[harmonic transition-state theory on RPBE//rev-vdW-DF2] cyclo[C(CC)CHCHC(CH)CHCH](ads) + O(ads) → cyclo[C(C)CHCHC(CC)CHCH](ads) + OH(ads) on Ru(0001): log10 of the forward rate constant in s⁻¹ (200 °C, per site at unit coverages) = -1.4, log10 of the forward rate constant in s⁻¹ (300 °C, per site at unit coverages) = 1.2, log10 of the forward rate constant in s⁻¹ (400 °C, per site at unit coverages) = 3.0, log10 of the backward rate constant in s⁻¹ (300 °C, per site at unit coverages) = 5.1
[harmonic transition-state theory on rev-vdW-DF2] surface reaction CH₃C(O)CHCCH₂(ads) + O(ads) → CH₃C(O)CHCCH(ads) + OH(ads) on Mo(321) (remark: this method missed its lab check on barriers): log10 of the forward rate constant in s⁻¹ (200 °C, per site at unit coverages) = 1.3, log10 of the forward rate constant in s⁻¹ (300 °C, per site at unit coverages) = 3.5, log10 of the forward rate constant in s⁻¹ (400 °C, per site at unit coverages) = 5.0, log10 of the backward rate constant in s⁻¹ (300 °C, per site at unit coverages) = 2.6